First-principles data

compound & system & theory & remark & solute-induced increase in specific grain boundary resistance [fΩ m²] & areal resistance [fΩ m²] & mean electron reflectivity [%] & area-normalized Landauer conductance [×10¹⁵ S/m²] \\
\hline
O at the Σ9 (114)[1$\bar{1}$0] symmetric tilt grain boundary in bcc W & interstitial dopant, areal concentration 4.69×10¹⁸ m⁻² & PBEsol + Landauer transport & the same calculation in r2SCAN missed its lab check on pure metals' clean boundaries; the solute changed the boundary's structure; the functionals differ widely on the added resistance; may not be converged & 0.19 & 1.41 & 57.4 & 0.4055 \\
W-substituted Σ5 (210)[001] STGB (Al site) of CsCl-type RuAl & 2.51 at/nm² of solute & PBEsol + Landauer transport & the same calculation in r2SCAN missed its lab check on pure metals' clean boundaries; the solute hardly binds there; the solute's site lies off the boundary plane; may not be converged & 0.42 & 2.12 & 73.9 & 0.3492 \\
Mn at the Σ5 (310)[001] symmetric tilt grain boundary in fcc Ir & sitting substitutionally on Ir positions, solute excess counted as 1.07 solute atoms per nm² & LDA + Landauer transport & the same calculation in r2SCAN missed its lab check on pure metals' clean boundaries; what a magnetic solute adds depends strongly on the functional; may not be converged & -0.002 & 0.774 & 61.5 & 0.7947 \\